First-principles data

α-cristobalite SiO2(101) with 4.9 single silanols per nm², etch step (*CH2)(*O)2SiF + HF(g) + NH3(g) → (*CH2)(*O)SiF2 + *OH + NH3(g) (HF breaking the Si-O back bond, with NH3 as the proton's relay; CH2 in place of one of the site's O neighbours), 1.63 nm² cell by r²SCAN+rVV10 => bond length d_Si–F in the product for the bond formed in the reaction 1.61 Å, bond length d_O–H in the product for the bond formed in the reaction 0.97 Å
bilayer PtS2 (antiparallel, AbC AcB stacking), with +4% biaxial strain applied, stacking notation starts at the bottom, capitals mark anions by rev-vdW-DF2 (remark: not checked against measurements) => vacuum-aligned VBM (upper-side vacuum) -5.969 eV, E_C − E_vac,top -5.125 eV
the aqueous equilibrium [In(C2HO4)(H2O)6]²⁺ ⇌ [In(C2O4)(H2O)4]⁺ + 2 H2O + H⁺, ligand, in any protonation state: oxalate by LC-ωPBE-D3(BJ)/SMD//B3LYP-D4 with no outer waters and a literature proton hydration energy (remark: the same calculation in ωB97M-V/SMD missed its lab check; the method's mean absolute error on like measurements is 4.1 log units) => dissociation constant (pKa, 25 °C) -9.7
the reaction Ta(NH3)I4* → Ta(NH2)I4* + H* on N-terminated ε-TaN(10-11) by rev-vdW-DF2 (remark: this method missed its lab check; only an estimate, as no saddle converged; further bonds break past the saddle) => E_TS − E_IS, with the adsorbed reactant as initial state 0.81 eV
interstitial H in amorphous In-Ga-Zn oxide (In:Ga:Zn = 2:3:1), charge +1, as a hydroxyl whose O is bonded to Ga at 1.91 Å, In at 2.26 Å, Zn at 2.44 Å, with the next O 1.8 Å from H by r2SCAN (remark: a learned potential made the glass; this method's wavenumbers just missed their lab check) => O-H stretching vibration wavenumber without anharmonic correction 3366 cm⁻¹, oxygen–hydrogen bond length 0.982 Å, Bader charge of H 0.61 e
Σ11 (441)/(-2-25)[1-10] asymmetric tilt grain boundary in bcc W by PBEsol + Landauer transport (remark: the same calculation in r2SCAN missed its lab check) => ASR (area-specific resistance) 1.60 fΩ m², average probability that an electron coming from the (441) grain is reflected 58.7 %, average probability that an electron coming from the (-2-25) grain is reflected 60.1 %, area-normalized Landauer conductance 0.3705 ×10¹⁵ S/m²
CH/Ru(10-15), slab cell with a surface area of 1.35 nm² by rev-vdW-DF2 => surface work function at 8.9 adsorbates/nm² 4.36 eV, average QTAIM (Bader) charge per adsorbate at 8.9 nm⁻² -0.51 e, surface work function at 11.8 adsorbates/nm² 4.12 eV, average QTAIM (Bader) charge per adsorbate at 11.8 nm⁻² -0.49 e, surface work function at 12.6 adsorbates/nm² 4.02 eV, average QTAIM (Bader) charge per adsorbate at 12.6 nm⁻² -0.47 e
interstitial Bi in OSG (SiCOH) (a quarter of bridging linkages CH2), defect charge +3, E_F at mid-gap, mean over cells (lowest-energy site in each) by PBEsol on r²SCAN geometries (remark: not checked against measurements; the glass is a bond-switching model) => solution energy relative to bulk Bi 8.34 eV, E_sol vs. isolated Bi atom 5.44 eV
vanadium on Mo's site in free-standing monolayer 2H-MoTe2 by rev-vdW-DF2 (remark: such values missed their lab check) => (+1/0) defect level above the top of the valence band -0.19 eV, (+1/0) defect level below the bottom of the conduction band 1.30 eV, ε(+1/0) − E_vac -5.27 eV, (0/-1) defect level above the top of the valence band 0.38 eV, (0/-1) defect level below the bottom of the conduction band 0.73 eV, ε(0/-1) − E_vac -4.70 eV
TiN(111) capped by 1 ML O in the next-layer N positions, with one in three O bearing H, reaction [C5H13O2Si]* + Ru(tmm)(CO)3 → [C5H13O2Si]Ru(tmm)(CO)2* + CO (Ru(tmm)(CO)3 = tricarbonyl(trimethylenemethane)ruthenium) at a full inhibitor layer of trimethoxy(propyl)silane (bound by Si(nPr)(OMe)3 + H* → SiC5H13O2* + CH4O; 1.8 per nm²), in-plane cell area 1.62 nm² by r²SCAN+rVV10 => Bader net atomic charge of the reacting O at the saddle point -1.41 e, Bader net atomic charge of the reacting Ru at the saddle point 0.86 e, Bader net atomic charge of the reacting C at the saddle point 1.15 e
gas-phase reaction TaI5 + H2S → TaI4(SH) + HI by transition-state theory on PBE0-D3(BJ) (remark: not checked against measurements; the saddle lies below the separated products; the barrier from the reactants' complex may be much higher) => log10 of the rate per molecule in s⁻¹ at a co-reactant partial pressure of 100 Pa and 200 °C 1.0, log10 of the rate per molecule in s⁻¹ at a co-reactant partial pressure of 100 Pa and 300 °C 1.2, log10 of the rate per molecule in s⁻¹ at a co-reactant partial pressure of 100 Pa and 400 °C 1.4
a free-standing (001) film of 6 cation layers cut from polar orthorhombic (Pca21) ZrO2, polar axis c, with 3 H2O taken up on each face and 1 × (H⁺ taken off on the positive face and H⁺ added on the negative face) per 27 Å² cell by r²SCAN+rVV10 (remark: not checked against measurements) => effective coordination number (ECoN) of cation layer 1 from the positive polar face 6.7, effective coordination number (ECoN) of cation layer 2 from the positive polar face 6.7, effective coordination number (ECoN) of cation layer 3 from the positive polar face 6.8, effective coordination number (ECoN) of cation layer 4 from the positive polar face 6.8, effective coordination number (ECoN) of cation layer 5 from the positive polar face 6.7, effective coordination number (ECoN) of cation layer 6 from the positive polar face 6.8
P63mc phase of ZnO incorporating 1.2×10²¹ Be atoms per cm³ in place of 2.78% of its Zn atoms, periodic dopants in charge state q = 0, undoped lattice parameters from r2SCAN, w/o SOC by r2SCAN (remark: not checked against measurements) => ΔE_V on doping (host-core aligned) -0.040 eV, spectral weight retained by the valence band edge 93 %, proportion of the VBM wavefunction residing on Be 0.0 %, ΔE_CBM (doped minus undoped, host cores aligned) 0.017 eV, conduction-band-edge spectral weight after doping 100 %, fraction of the conduction band edge state on beryllium 0.8 %
amorphous oxide with a metal composition of In:Ga:Zn = 2:1:3, metal atom (of those within 4 Å) whose 1s level changes most at an O vacancy (charge +2) by r²SCAN ΔSCF (remark: not checked against measurements; a learned potential made the glass) => 1-sigma scatter of the In 3d core-electron binding energy shift (ΔCEBE) across 4 sites where the atom concerned is indium 0.28 eV
amorphous Ga-Zn-O with Ga:Zn = 1:5, O atom (of those within 4 Å) whose 1s level changes most at an O vacancy holding one H (charge -1; with two electrons trapped on metals) by HSE06 ΔSCF on r²SCAN geometries (remark: not checked against measurements; a learned potential made the glass; without the cell's charged background, about 0.2 eV higher per unit of positive charge; some sites may ionize in a larger cell; most sites are probably less stable than at charge +1) => mean O 1s core-level binding-energy shift over 6 sites (relative to the O mean in the defect-free film) -0.54 eV, O 1s core-level binding energy shift relative to the O average in the defect-free film (minimum over 6 sites) -1.22 eV, highest O 1s core-level shift among 6 sites, relative to the mean O 1s binding energy of the defect-free film 0.00 eV
osmium in P6_3/mmc, point defect H_i, p(H2) = 1 bar, compound formation neglected by PBEsol on rescaled r²SCAN geometries => log10 of the hydrogen solubility (atoms per host atom) at 100 °C -12.9, log10 of the hydrogen solubility (atoms per host atom) at 400 °C -8.6, log10 of the hydrogen solubility (atoms per host atom) at 800 °C -6.7